The band of the bend of OH bonded to Mo (one mode per cell) at the reacting site before the step O-MoCl3(OH)* + H2O → O-MoCl2(OH)2* + HCl (earlier: MoCl5 binds at O-H and loses Cl as HCl, then H2O replaces the grafted group's Cl with OH, releasing HCl) on α-cristobalite SiO2(101) with 4.9 single silanols per nm² (1.6 nm² cell) was studied in r2SCAN+rVV10 (remark: not checked against measurements), where its surface-normal component of the infrared intensity per cell equals 0.0 km/mol. Within rev-vdW-DF2, the band of the O-H stretch of OH bonded to Ga (2 modes per cell) at the reacting site before the step O-H* + O-AlCl2* → (O)2AlCl* + HCl (earlier: AlCl3 monomer binds at O-H and loses Cl as HCl) on amorphous InGaZnO4 slab bearing 6.9 OH per square nanometer of surface (1.2 nm² cell) (remark: not checked against measurements; one small patch, and a learned potential made the glass; other bonds also changed, which the equation doesn't show) is found to have a surface-normal component of the infrared intensity per cell of 18 km/mol. Within r2SCAN+rVV10, the band of the bend of SiH bonded to three Si (8 modes per cell) beside the reacting site before the step GeCl4(g) → GeCl3* + Cl* (at two bonded surface atoms (bare Si and bare Si)) on Si(110) covered with hydrogen except at the reacting site (1.3 nm² cell) (remark: not checked against measurements) is found to have a surface-normal component of the infrared intensity per cell of 4.8 km/mol. Within PBEsol, the band of the Hf-Cl stretch of Cl bonded to Hf (the lower in wavenumber of 2 such; one mode per cell) at the reacting site before the step O-H* + O-HfCl3* → (O)2HfCl2* + HCl (earlier: HfCl4 binds at O-H and loses Cl as HCl; one surface proton had also moved) on HfO2(001) (monoclinic, hydroxylated, 7.6 bridging OH/nm²) (1.1 nm² cell) (remark: not checked against measurements; less sure, as it couples to atoms that were held) is found to have a surface-normal component of the infrared intensity per cell of 8.8 km/mol. The band of the Co-O stretch of O bonded to three Co and Mo (mixed with the Mo-O stretch of O bonded to three Co and Mo; one mode per cell) at the reacting site after the step MoOCl4 → MoOCl3* + Cl* on bare Co(0001) (0.8 nm² cell) was studied in rev-vdW-DF2 (remark: not checked against measurements; the product may have lower forms), where its surface-normal component of the infrared intensity per cell equals 1.0 km/mol. The band of the antisymmetric N-H stretch of weakly hydrogen-bonded NH2 bonded to Si (one mode per cell) at the reacting site after the step N-H* + Si(nPr)(OMe)3 → N-Si(nPr)(OMe)2* + MeOH on β-Si3N4(0001) with 6.0 NH2 and 6.0 NH per nm² (1.5 nm² cell) was studied in PBEsol (remark: not checked against measurements; the product may have lower forms), where its surface-normal component of the infrared intensity per cell equals 12 km/mol. The band of the rock of CH3 bonded to C (the higher in wavenumber of 2 such; one mode per cell) at the reacting site after the step Pt(MeCp)Me3 → Pt(MeCp)Me2* + Me* on O/Ru(0001) at θ = 1/4 ML, hcp hollow sites, (2×2) (1.0 nm² cell) was studied in r2SCAN+rVV10 (remark: not checked against measurements; the product may have lower forms), where its surface-normal component of the infrared intensity per cell equals 2.1 km/mol. The band of the antisymmetric N-C stretch of CH3 bonded to N (one mode per cell) at the reacting site after the step SiMe3(NMe2) → SiMe3* + NMe2* on clean InAs(110) slab (1.6 nm² cell) was studied in PBEsol (remark: not checked against measurements; the product may have lower forms; rough, from few k-points), where its IR intensity per cell summed over both in-plane directions equals 160 km/mol. Within PBEsol, the band of the rock of CH2 bonded to C and N (mixed with the rock of CH3 bonded to C; 2 modes per cell) at the reacting site after the step Si-H* + Hf(NEtMe)4 → Si-Hf(NEtMe)3* + HNEtMe on H-passivated Si0.5Ge0.5(100)-2×1 surface with one H atom per dimer atom (1.2 nm² cell) (remark: not checked against measurements; one random arrangement of the alloy; the product may have lower forms; rough, from few k-points) is found to have an IR intensity per cell summed over both in-plane directions of 15 km/mol. Within PBEsol, the band of the O-H stretch of hydrogen-bonded OH bonded to three Al (one mode per cell) at the reacting site after the step O-SiMe3* + AlMe3 → O-AlMe2* + SiMe4 (earlier: SiMe3(NMe2) binds at O-H and loses NMe2 as HNMe2) on surface-hydroxylated α-Al2O3(0001) with bridge-bonded OH at an areal density of 15.3 nm⁻² (1.4 nm² cell) (remark: not checked against measurements; the product may have lower forms) is found to have a surface-normal component of the infrared intensity per cell of 9.7 km/mol. The band of the rock of CH3 bonded to N (the 2nd highest in wavenumber of 3 such; one mode per cell) at the reacting site after the step SiMe3(NMe2) → SiMe3* + NMe2* on W(110), with half a layer of O in threefold hollows (2×1) (1.1 nm² cell) was studied in r2SCAN+rVV10 (remark: not checked against measurements; the product may have lower forms), where its surface-normal component of the infrared intensity per cell equals 0.5 km/mol. The band of the bend of SiH bonded to three Ir (the lower in wavenumber of 2 such; one mode per cell) at the reacting site after the step SiH3* → SiH2* + H* (earlier: SiH4 dissociates at its bond to H) on bare Ir(111) (1.0 nm² cell) was studied in rev-vdW-DF2 (remark: not checked against measurements; one H had left the Si atom beforehand, which the equation doesn't show; the product may have lower forms), where its surface-normal component of the infrared intensity per cell equals 0.0 km/mol. Within PBEsol, the band of the antisymmetric deformation of CH3 bonded to N (mixed with the umbrella of CH3 bonded to N; 17 modes per cell) at the reacting site after the step Hf(NMe2)4 → Hf(NMe2)3* + NMe2* on clean GaN(10-10) slab (1.0 nm² cell) (remark: not checked against measurements; the product may have lower forms) is found to have a surface-normal component of the infrared intensity per cell of 22 km/mol. Within PBEsol, the band of the symmetric Mo-O stretch of O bonded to Ga and Mo (mixed with the Ga-O stretch of O bonded to Ga and Mo; one mode per cell) at the reacting site after the step MoO2Cl2 → MoO2Cl* + Cl* on bare β-Ga2O3(010) (1.4 nm² cell) (remark: not checked against measurements; other bonds also changed, which the equation doesn't show; the product may have lower forms) is found to have a surface-normal component of the infrared intensity per cell of 52 km/mol. The band of the bend of OH bonded to Al and Hf (the higher in wavenumber of 2 such; one mode per cell) at the reacting site after the step O-H* + Hf(NMe2)4 → O-Hf(NMe2)3* + HNMe2 on (OH + H)/AlN(10-10) at full coverage (one OH atop each surface Al, one H atop each surface N) (0.9 nm² cell) was studied in r2SCAN+rVV10 (remark: not checked against measurements; noisy force constants; the product may have lower forms), where its surface-normal component of the infrared intensity per cell equals 44 km/mol. Within rev-vdW-DF2, the band of the rock of CH3 bonded to Si (mixed with the rock of CH3 bonded to Mo and Si; the higher in wavenumber of 2 such; one mode per cell) at the reacting site before the step Cl* + SiMe3* → SiMe3Cl (earlier: SiMe3Cl dissociates at its bond to Cl) on pristine Mo(110) (1.1 nm² cell) (remark: not checked against measurements) is found to have a surface-normal component of the infrared intensity per cell of 0.0 km/mol.